Calculated properties

Calculations on a two-dimensional crystal of WS2 with Stillinger-Weber (force field) (remark: without LO-TO splitting) yield a highest optical phonon frequency at Γ of 486 1/cm.
Calculations on MgHg3STe3 (R3m) with GGA-PBEsol (remark: without LO-TO splitting) yield a highest optical phonon frequency at Γ of 264 1/cm.